Simulation summary

## zircon-type ZrSiO$_{4}$, pair made of substitutional nitrogen on the oxygen site and substitutional fluorine on the oxygen site, charge +1, spin 1/2, about Cs symmetry, nucleus: Si with 3 O at 1.62 to 1.63 Å and 1 N at 1.74 Å, 1.74 Å from the atom with the most spin
PBEsol on HSE06 geometries results
integrated spin magnetization in the atom's Voronoi volume: 0.013 electrons

## gaseous BiF4, name: bismuth tetrafluoride
G0W0@ωB97X-D3(BJ)//ωB97X-D3(BJ) results
remark: not checked against measurements
binding energy of the occupied level numbered 1 from the HOMO, degenerate sets counted once: 11.6 eV
binding energy of the occupied level numbered 2 from the HOMO, degenerate sets counted once: 15.0 eV
binding energy of the occupied level numbered 3 from the HOMO, degenerate sets counted once: 15.4 eV
binding energy of the occupied level numbered 4 from the HOMO, degenerate sets counted once: 16.2 eV
binding energy of the occupied level numbered 5 from the HOMO, degenerate sets counted once: 17.0 eV
binding energy of the occupied level numbered 6 from the HOMO, degenerate sets counted once: 21.1 eV

## the gas-phase dissociative electron attachment e⁻ + ScCl3(NMe3) → ScCl2(NMe3) + Cl⁻
ωB97M-V//ωB97X-D3(BJ) results
remark: not checked against measurements
thermodynamic energy threshold E$_{thr}$ at 0 K: 1.77 eV

## amorphous In-Ga oxide (In:Ga = 1:2), In atom (neighbours O at 2.09, 2.10, 2.15, 2.16, 2.26 and 2.39 Å; nearest metal In at 3.06 Å; 4.87 Å from the defect) at an O vacancy with one H 2.4 Å away (charge 0; as H on metal; the missing O was bonded to 2 In and 1 Ga; the metals nearest to the vacant site are Ga at 1.7 Å, In at 2.0 Å, In at 2.6 Å, In at 3.1 Å and Ga at 3.5 Å)
HSE06 on r2SCAN geometries results
remark: a learned potential made the glass; this form is never the stable one in HSE06
s-channel spin population in the atom's projector augmented-wave sphere: 0.004 electrons
p-orbital spin population in the atom's PAW sphere: 0.002 electrons
on-site d spin population (PAW sphere): 0.000 electrons